Q: What does DFT (PBEsol) give for a neutral Te vacancy (site 4 of 4) in ZnCdTe2 (No. 1) (32-atom cell, from the pure elements)?
A: The formation energy is 2.55 eV.

Task: estimate the r2SCAN meta-GGA result for neutral antisite In on the Na sublattice in In2AgNa3 (No. 227) (24-atom cell, from the pure elements).
Answer: formation energy 0.07 eV

Task: estimate the PET-OMat-S (machine-learned potential) result for neutral C in an interstitial position in yttrium hexaboride (YB6) (No. 221) (28-atom cell, B-rich).
Answer: formation energy 3.46 eV

Q: What does DFT (PBEsol) give for a neutral K vacancy in monoclinic KO3Cl (40-atom cell, from the pure elements)?
A: The formation energy is 5.42 eV.

Task: estimate the PET-MAD-S 1.6 (machine-learned potential) result for a neutral As self-interstitial in molybdenum monoarsenide (MoAs) (No. 194) (32-atom cell, Mo-rich).
Answer: formation energy 5.10 eV

Task: estimate the DFT (PBEsol) result for a neutral Si vacancy (site 1 of 2) in BaSrSi4 (I-4m2) (30-atom cell, from the pure elements).
Answer: formation energy 0.77 eV

Task: estimate the DFT (PBEsol) result for a neutral C vacancy (site 1 of 3) in Ti8C5 (R-3m) (26-atom cell, Ti-rich).
Answer: formation energy 0.80 eV

Q: What does PBE+D3 give for a neutral Bi vacancy in β-potassium bismuth sulfide (28-atom cell, from the pure elements) (remark: doubtful: it includes the strain energy of another functional's geometry)?
A: The formation energy is 4.92 eV.